According to HSE06, a Ga dangling bond (backed by three N) with added F near the interface of Al2SiO5 on GaN(0001) (0.8 Å into the GaN from interface 1, the Ga face, (0001), of GaN against Al2SiO5) (remark: one site in one model; shallow levels aren't counted; a lower structure may be missing; the passivant also bonds to other atoms) has a stable charge across the gap of GaN of 0.00 e.